According to GGA-PBEsol, Ag substituting for Cu in Ni3CuO in Pm-3m, #221 (1 out of 8) has a D(E) averaged from about 0.4 eV below to about 0.4 eV above EF of 1.092 states/eV per atom.